Simulation summary

Task: estimate the r2SCAN result for LiBiS2 in R-3m, rhombohedral.
Answer: ρ 5.40 g/cm^3, energy above the convex hull of competing phases -5 meV atom⁻¹ and crystal binding energy relative to isolated atoms 3.29 eV atom⁻¹

Q: What does PBEsol give for LiNb2Zn in P4/nmm, tetragonal?
A: The ρ is 6.47 g/cm^3, the energy above the convex hull of competing phases is 112 meV atom⁻¹ and the DOS(EF) is 0.76 per eV per atom.

In the lab, Bi2O3 (P21/c) shows a cohesive energy of 1735.6 kJ/mol (298 K, enthalpy of atomisation at 298.15 K). In the lab, Bi2O3 (bismite, P21/c) shows a density of 9 g/cm³.
Task: estimate the r²SCAN+rVV10 result for Bi2O3 in Pnma, orthorhombic.
Answer: ρ 8.90 g/cm^3 and crystal binding energy relative to isolated atoms 4.03 eV atom⁻¹

Task: estimate the r²SCAN+U result for V3B7O12NI in I-4c2.
Answer: ρ 4.13 g/cm^3, energy above the convex hull of competing phases 36 meV atom⁻¹ and DOS(EF) 0.26 per eV per atom

In experiments on Mn4Si7 (P-4c2), the density is 5.186 g/cm³ (tetragonal Mn4Si7 type).
Q: What does r²SCAN+rVV10 give for higher manganese silicide Mn4Si7?
A: The ρ is 5.42 g/cm^3, the energy above the convex hull of competing phases is 18 meV atom⁻¹ and the crystal binding energy relative to isolated atoms is 4.60 eV atom⁻¹.

Task: estimate the r2SCAN result for CuAuGaAlTe4 in I-4, tetragonal.
Answer: ρ 6.29 g/cm^3, energy above the convex hull of competing phases 23 meV atom⁻¹ and crystal binding energy relative to isolated atoms 3.19 eV atom⁻¹

Q: What does r2SCAN give for Cs2RbAg in P21/m, monoclinic?
A: The ρ is 2.60 g/cm^3, the energy above the convex hull of competing phases is 38 meV atom⁻¹, the crystal binding energy relative to isolated atoms is 1.22 eV atom⁻¹ and the DOS(EF) is 0.63 per eV per atom.

Task: estimate the r²SCAN+U result for Magnéli phase Ti7O13.
Answer: ρ 4.23 g/cm^3 and energy above the convex hull of competing phases 3 meV atom⁻¹